formula; method; remark; ionisation constant pKa at 25 °C
the aqueous equilibrium [Te(OH)3(H2O)2]⁺ ⇌ [TeO(OH)2(H2O)2] + H⁺; PBE0-D3(BJ)/SMD//B3LYP-D4 with 12 explicit outer waters; "the same calculation in ωB97M-V/SMD missed its lab check; the method's mean absolute error on like measurements is 2.2 log units"; -0.4